rev-vdW-DF2 gives IrF6 adsorbed on Ir(211) precovered with 7.3 NH per nm² (1.09 nm² cell) (remark: includes a transfer of charge that depends on the cell, and is probably overstated) a longest Ir-F bond length within the adsorbate of 1.96 Å.